DFT results

reaction MoO2F2(g) + 3/2 Si2H6(g) → Mo(s) + SiF2(g) + 2 SiO(g) + 9/2 H2(g) | r²SCAN+rVV10//rev-vdW-DF2 (remark: this method missed its lab check, putting depositions too far uphill) | electronic contribution to the reaction energy: 2.70 eV | Gibbs reaction energy at 200 °C, all gases at 1 bar each: -0.49 eV | Gibbs reaction energy at 300 °C, all gases at 1 bar each: -1.10 eV | Gibbs reaction energy at 400 °C, all gases at 1 bar each: -1.70 eV